Simulation summary

Compound & Case & Method & Remark & Result \\
\hline
GaN(0001) at an Cl coverage of 3/4 relative to the outermost Ga atoms & one impact of a neutral 25 eV Ar atom, normal incidence, aimed 0.1 Å from the highest atom (Cl), path passing 0.13 Å from Cl 2.1 Å above the top and 0.40 Å from Ga at the top, slab at 0 K, depth below the host's highest atom (negative above) & r2SCAN molecular dynamics & the total energy wasn't well conserved; one trajectory, not a mean & kinetic energy of the projectile (at 60.6 fs) 2.26 eV; kinetic energy of the projectile (at 79.4 fs) 2.34 eV; kinetic energy of the projectile (at 98.4 fs) 2.35 eV; kinetic energy of the projectile (at 118 fs) 2.35 eV \\
reconstructed F-terminated a-SiO2 surface & one impact of a neutral 5 eV F atom, normal incidence, impact parameters 0.56 Å to F (1.4 Å deep) and 0.92 Å to Si (2.3 Å deep), slab at 0 K, depth measured from the topmost host atom, positive inward & r2SCAN molecular dynamics & one trajectory, not a mean; a learned potential made the glass & kinetic energy of the projectile (at 1.3 fs) 5.02 eV; kinetic energy of the projectile (at 10.1 fs) 5.05 eV; kinetic energy of the projectile (at 19 fs) 4.01 eV; kinetic energy of the projectile (at 23.7 fs) 1.99 eV; kinetic energy of the projectile (at 37.5 fs) 0.68 eV; kinetic energy of the projectile (at 58.8 fs) 0.93 eV \\